rhombohedral La4AsTe3 (10-10) in R-3m, 6.4 Å film by r²SCAN => density of electronic states g(E) within roughly 0.2 eV on either side of the Fermi level 0.720 states/eV per atom
monoclinic BaAg2SnS2Se2 (100) in C2, 12.3 Å film by vdW-DF-C09 => IP 5.0 eV
rhombohedral Ag3Cu2Al2 in R3m by GGA-PBEsol => density of electronic states g(E) within roughly 0.4 eV on either side of the Fermi level 0.292 states/eV per atom
tetragonal CoAgCu4 in P4mm, neutral silver antisite on the cobalt site, 54-atom cell by OFR2 => density of electronic states g(E) within roughly 0.4 eV on either side of the Fermi level 0.500 states/eV per atom, spin polarisation in the vicinity of the Fermi level -38.66 %, cell spin magnetic moment 12.51 μ_B, largest local magnetic moment (spin contribution) 1.666 μ_B